Computed values

## CuPt-ordered In0.5Ga0.5Sb
PBE+D3(BJ) results
remark: doubtful
density of states within about 0.2 eV of the Fermi energy: 0.018 states/eV per atom

## Au5CuSn6 (P-3m1), neutral Au monovacancy (site 3 of 3), 36-atom host supercell, chemical potentials taken from the elemental phases
r2SCAN+rVV10 results
formation enthalpy: 0.5 eV

## ordered Sn0.75Ge0.25S1.5Se0.5 (C2/m)
PBE results
formation energy: -0.4 eV/atom

## cobalt aluminide (CoAl), thin film exposing the (100) face, ~8 Å thick, indexed on the ordered crystal's axes
PBE results
density of states within about 0.2 eV of the Fermi energy: 0.996 states/eV per atom
near-E_F spin polarization: -33.92 %
largest local magnetic moment (spin contribution): 1.122 μ_B

## ordered Sn0.5Ge0.5Te (Cm), (0 1 0)-oriented surface, film thickness 4.3 Å
HSE06@PBE results
electron affinity χ: 3.7 eV

## ZrSiC2 (P3m1)
PBEsol results
formation energy: 0.0 eV/atom

## beta-silicon nitride (P63/m), neutral Si monovacancy, Si-rich environment, 42 atoms per supercell
PBE results
formation enthalpy: 11.4 eV

## InP, (110) film, about 8 Å thick, with N for the outermost P
PBE0@PBE results
theoretical E_g: 0.8 eV